Formula & Symmetry & Case & Functional & Remark & Result \\
\hline
NiAs-type ScTe & P63/mmc & +1% uniaxial strain along [1-100] & LDA & without LO-TO splitting & ω_max(Γ) 237 cm^-1 \\
BaBS3 & #1 & - & PBEsol & without LO-TO splitting & ω_max(Γ) 941 cm^-1 \\
NbTi5C6 & #164 & +3% uniaxial strain along [0001] & r2SCAN & - & lowest q = 0 optical phonon frequency ν_opt (minus sign if imaginary) 101.5 cm^-1 \\
Sn5Si & #189 & - & rev-vdW-DF2 & - & volume 27.2 A^3/atom \\
VInSbF6 & #143 & - & rVV10 & without LO-TO splitting & ω_max(Γ) 392 cm^-1 \\
MoSiC2 & R3m & - & r2SCAN+SOC & - & E_f 0.22 eV atom⁻¹ \\
Ba2SrCu3O6 & #12 & +0.8% biaxial strain in the (100) plane & PET-OMAD-S (machine-learned potential) & - & elastic strain energy 1.248 meV per atom; ⟨σ∥⟩ (tension positive) 1.760 GPa \\
CsRbSnBrCl3I2 & #5 & - & HSE06 & - & E_f -1.39 eV atom⁻¹ \\